RbAg2PS2Se2 in C2, #5, neutral S vacancy, cell size N_atoms = 32 | DD-r²SCANH | calculated largest Eg near the Fermi energy: 2.375 eV | calculated gap between the highest occupied and lowest unoccupied levels: 2.375 eV
K2Ag2ZrTe4 in C222, #21, vanadium on the Zr site, 1/4 substitution | r²SCAN+rVV10 | calculated largest Eg near the Fermi energy: 0.474 eV | calculated gap between the highest occupied and lowest unoccupied levels: 0.474 eV
8H-SiC in P63mc, #186, Sn on the Si site (site 4 of 4), doped with 3.12% tin | EV93 | calculated largest Eg near the Fermi energy: 1.808 eV | calculated gap between the highest occupied and lowest unoccupied levels: 1.808 eV [experiment: undoped SiC (8H, P63mc): band gap 2.86 eV (indirect, exciton gap)]
SrSiO3 in Pm-3m, #221, Ge on the Si site, 1/8 substitution | TPSSh | calculated largest Eg near the Fermi energy: 3.560 eV | calculated gap between the highest occupied and lowest unoccupied levels: 3.560 eV
Ca6PtO8 in Fm-3m, #225 | DFT (PBEsol) | calculated largest Eg near the Fermi energy: 1.841 eV | calculated gap between the highest occupied and lowest unoccupied levels: 1.841 eV
Ba3W2O9 in R-3c, Gd substituting for Ba, 1 in 6 | BEEF-vdW | calculated largest Eg near the Fermi energy: 3.053 eV | calculated gap between the highest occupied and lowest unoccupied levels: 0.216 eV
In2SeS in P3m1, #156, neutral Se interstitial, cell size N_atoms = 36 | r²SCAN+D3(BJ) | calculated largest Eg near the Fermi energy: 0.884 eV | calculated gap between the highest occupied and lowest unoccupied levels: 0.884 eV
Al2PAs in P3m1, #156, Sn on the Al site (site 5 of 8), 1/32 substitution | HISS | calculated largest Eg near the Fermi energy: 1.385 eV | calculated gap between the highest occupied and lowest unoccupied levels: 0.000 eV
SnAl2O4 in Ama2, #40 | DD-RSH-CAM | calculated largest Eg near the Fermi energy: 5.872 eV | calculated gap between the highest occupied and lowest unoccupied levels: 5.872 eV
CdHg3ZnSe5 in Imm2, #44 | HSE06 hybrid DFT | calculated largest Eg near the Fermi energy: 0.515 eV | calculated gap between the highest occupied and lowest unoccupied levels: 0.515 eV
AgNO3 in R-3c | HSE03 | calculated largest Eg near the Fermi energy: 3.375 eV | calculated gap between the highest occupied and lowest unoccupied levels: 3.375 eV
ZnAl2O4 spinel in Fd-3m, #227 | HISS | calculated largest Eg near the Fermi energy: 7.125 eV | calculated gap between the highest occupied and lowest unoccupied levels: 7.125 eV